DFT results

Task: estimate the r²SCAN result for the (1 1 0) face of sylvite (muriate of potash) (13.3 Å film).
Answer: average nearest-neighbor distance 3.091 Å, separation of the film's two opposite outermost atomic planes 11.05 Å and shortest interatomic contact 3.060 Å

Task: estimate the r²SCAN result for the (110) surface of LiSi2N3 in Cmc21 (4.6 Å film).
Answer: average nearest-neighbor distance 1.721 Å, separation of the film's two opposite outermost atomic planes 3.579 Å and shortest interatomic contact 1.639 Å

Q: What does GGA-PBEsol give for a LaPtNiSi2(1 0 0) slab in I4mm (6.3 Å film)?
A: The average nearest-neighbor distance is 2.471 Å, the separation of the film's two opposite outermost atomic planes is 4.214 Å and the shortest interatomic contact is 2.229 Å.

Task: estimate the GGA-PBEsol result for a pyrite-type platinum diphosphide(0 0 1) slab (5.7 Å film).
Answer: average nearest-neighbor distance 2.210 Å, separation of the film's two opposite outermost atomic planes 3.926 Å and shortest interatomic contact 2.153 Å

Task: estimate the GGA-PBEsol result for a theta-aluminum(III) oxide(0 0 1) slab (16.4 Å film).
Answer: average nearest-neighbor distance 1.774 Å, separation of the film's two opposite outermost atomic planes 15.36 Å and shortest interatomic contact 1.708 Å

Q: What does r²SCAN give for a FeSi-type cobalt monogermanide(0 0 1) slab (6.9 Å film)?
A: The average nearest-neighbor distance is 2.349 Å, the separation of the film's two opposite outermost atomic planes is 5.654 Å and the shortest interatomic contact is 2.323 Å.

Task: estimate the GGA-PBE result for a Pb4S3Te(1 0 0) slab in C2/m (21.3 Å film).
Answer: average nearest-neighbor distance 2.864 Å, separation of the film's two opposite outermost atomic planes 21.03 Å and shortest interatomic contact 2.595 Å

Task: estimate the GGA-PBEsol result for a MnFeNi(11-20) slab in P3m1 (4.9 Å film) (remark: doubtful).
Answer: average nearest-neighbor distance 2.282 Å, separation of the film's two opposite outermost atomic planes 3.490 Å and shortest interatomic contact 2.248 Å